- Rh$_{2}$ZnGe [P4/mmm]: WC computed band gap 0.00 eV
- ZnCdSn$_{2}$P$_{2}$As$_{2}$ [C2], +3% [001] uniaxial strain, lateral dimensions fixed: PBEsol computed band gap 0.00 eV
- SrW$_{2}$O$_{6}$ [C2/m], (001) biaxial strain, ε = -0.5%: rMS-RPBEl computed band gap 1.47 eV
- Ge$_{3}$Si$_{5}$ [R3m], under uniaxial strain of -0.8% in the [0001] direction: HSE12s computed band gap 0.97 eV
- BiHBr$_{2}$ [P6$_{3}$/mmc], constrained to the YHBr$_{2}$ lattice: r2SCAN+D3(BJ) computed band gap 1.01 eV
- ScZrW$_{4}$ [F$\bar{4}$3m], (111) biaxial strain, ε = -2.25%: HSE06 computed band gap 0.00 eV
- cubic perovskite yttrium orthoaluminate: TASK computed band gap 4.22 eV
- Ga$_{4}$Al$_{3}$P$_{3}$Sb$_{4}$ [R3m], [0001]–[1$\bar{1}$00] shear strain: +2.25%: HISS computed band gap 0.50 eV